Task: estimate the HSE result for ordered MgTe0.5Se0.5 (space group P4/mmm) (remark: doubtful: it includes the strain energy of another functional's geometry).
Answer: energy of mixing from MgSe and MgTe in the Fm-3m structure 55.56 meV/atom